compound  space group  system  functional  magnetic moment per atom [Bohr magnetons per atom]  measured
VTaO4  P-4m2  on the lattice of LuTaO4  DFT-PBE  0.33  -
Al2 Co1 Ni1  Pm, monoclinic  -  DFT-PBEsol  0.08  -
Fe2 Pd9 Pt1  P4/mmm, tetragonal  -  DFT-PBEsol  0.77  -
HfCrNO  R3m  -  DFT (LDA)  0.25  -
Mn3Sn  P63/mmc  -  DFT-r2SCAN  2.30  -
La1 Ni5 Sn1  P6₃/mmc, hexagonal  -  DFT-PBE  0.00  -
Cr2 K1 Mn6 O16  P1̄, triclinic  -  PBE+U  0.92  -
α-BiFeO₃  -  (0001)-plane biaxial strain: -0.75%  DFT-HSE06  0.00  BiFeO3 (perovskite): saturation moment per atom = 0.01 μB (in a saturating field, 5 K, weak ferromagnetism of canted antiferromagnet, epitaxial film, SQUID magnetometry)